Simulation summary

Ru(0001)/a-HfO₂/Ru(0001) stack, the stack's interface 2; HSE06 (remark: one small model of the interface; run without spin; this method failed its lab check); electron barrier from the Fermi level to the oxide's CBM 2.70 eV
stack of monoclinic HfO2(001) between TaC(001) electrodes, the stack's interface 1; r2SCAN (remark: one small model of the interface; the same calculation in HSE06 failed its lab check); electron barrier from the Fermi level to the oxide's CBM 0.58 eV